- CuAu-type In0.5Ga0.5As, Si–vacancy defect pair (Si_Ga–V_As), net charge 0 e, In/Ga ordering on alternate (001) planes, unlike the near-random real alloy: DFT-r2SCAN (remark: such values missed their lab check, which had only other elements; one k-point can split like atoms by about 0.3 eV) initial-state In 3d binding-energy shift from the perfect crystal (mean over 2 atoms 2.7 Å from the defect's centre) 0.26 eV, initial-state Ga 2p binding-energy shift from the perfect crystal (one atom 3.7 Å from the defect's centre) 0.52 eV, initial-state Ga 2p binding-energy shift from the perfect crystal (mean over 2 atoms 4.3 Å from the defect's centre) 0.04 eV, initial-state In 3d binding-energy shift from the perfect crystal (mean over 2 atoms 4.3 Å from the defect's centre, the lower in value of 2 sorts there) -0.03 eV, initial-state In 3d binding-energy shift from the perfect crystal (one atom 4.3 Å from the defect's centre, the higher in value of 2 sorts there) 0.14 eV, initial-state Ga 2p binding-energy shift from the perfect crystal (one atom 5.3 Å from the defect's centre) -0.17 eV